First-principles data

According to PBEsol on HSE06 geometries, the P_Si–O_i pair in 4H-silicon carbide (4H polytype, charge 0, spin 1/2, on the hexagonal site of Si, about Cs symmetry, nucleus: C with 1 P at 1.81 Å and 3 Si at 1.90 Å, 1.81 Å from the atom with the most spin, mean of 2 alike) (remark: this charge is never the stable one) has an A_iso(¹³C) of 50.7 MHz, a dipolar part of the ¹³C hyperfine interaction, (A∥ − A_iso)/2 of 2.97 MHz and an integrated spin magnetization in the atom's Voronoi volume of 0.051 electrons. According to DD-PBE0 on HSE06 geometries, O on C's site next to a vacancy of C in C (space group Fd-3m) (charge -2, spin 1, about Cs symmetry, nucleus: C with 4 C at 1.54 to 1.56 Å, 4.42 Å from the atom with the most spin, mean of 2 alike) has an A_iso(¹³C) of 14.5 MHz, a dipolar part of the ¹³C hyperfine interaction, (A∥ − A_iso)/2 of 1.87 MHz and an integrated spin magnetization in the atom's Voronoi volume of 0.029 electrons.